First-principles data

compound & case & functional & remark & avg. ESP at layer 2 atoms minus avg. ESP at layer 1 atoms (bottom-up numbering) [mV] & avg. ESP at layer 3 atoms minus avg. ESP at layer 2 atoms (bottom-up numbering) [mV] & avg. ESP at layer 4 atoms minus avg. ESP at layer 3 atoms (bottom-up numbering) [mV] & avg. ESP at layer 5 atoms minus avg. ESP at layer 4 atoms (bottom-up numbering) [mV] & avg. ESP at layer 6 atoms minus avg. ESP at layer 5 atoms (bottom-up numbering) [mV] \\
\hline
a 6-layer stack of WSe2 in AbA CaC AbA BcB CaC AbA stacking & sites lettered from the bottom, anions in capitals & HSE06 on r2SCAN+rVV10 geometries & not checked against measurements & 51.3 & -45.0 & -46.1 & -46.2 & -52.1 \\